First-principles data

## (100)-oriented tetragonal Zn2MgS3 surface (space group I-4m2, No. 119), 7.7 Å thick
MACE-MPA-0 (machine-learned potential) results
surface energy: 0.46 J/m^2

## Pt4S2Se3Te3 (space group Cm)
r2SCAN+D3(BJ) results
mean layer spacing: 10.34 Å

## monoclinic Zn4Pt4La3 (space group C2/m, No. 12), v_La^{0} defect (12-fold site), cell size N_atoms = 33
GGA-PBEsol results
density of states N(E) averaged over approximately EF ± 0.4 eV: 0.494 states/eV per atom

## monoclinic Au3Pd9La6Si2Sb10 (space group P2, No. 3), dopants far apart
mBEEF results
density of states N(E) averaged over approximately EF ± 0.4 eV: 0.357 states/eV per atom

## orthorhombic Cd5S3Se2 (space group Immm, No. 71)
MS-B86bl results
remark: doubtful: it includes the strain energy of another functional's geometry
E_f: -0.41 eV/atom

## orthorhombic Co2YbSi2 (space group Fmmm, No. 69)
GGA-PBEsol results
mean atomic volume: 14.0 A^3/atom

## monoclinic BaCa2La3Ge3Sn3 (space group C2, No. 5)
GGA-PBEsol results
E_f: -0.71 eV/atom

## triclinic Fe10PtMn (space group P1, No. 1)
LDA results
calculated Eg: 0.00 eV

## tetragonal Ti2HfSi2 (space group P4/mbm, No. 127), C_i^{0} defect, 30-atom cell, μi = μi(pure element)
r2SCAN+SOC results
remark: doubtful: it includes the strain energy of another functional's geometry
E_form: 0.04 eV

## (100)-oriented tetragonal WTa4 surface (space group I4/m, No. 87), 10.9 Å thick
rVV10 results
remark: doubtful: it includes the strain energy of another functional's geometry
surface energy: 3.14 J/m^2

## (010)-oriented monoclinic Zn2Hg2STe3 surface (space group Cm, No. 8), 8.7 Å thick
HSE results
mean nearest-neighbour distance: 2.521 Å
distance between the top and bottom atomic planes of the slab: 7.448 Å
minimum distance between any two atoms: 2.269 Å

## tetragonal FeScSi (space group P4/nmm, No. 129)
GGA-PBEsol results
density of states N(E) averaged over approximately EF ± 0.4 eV: 0.867 states/eV per atom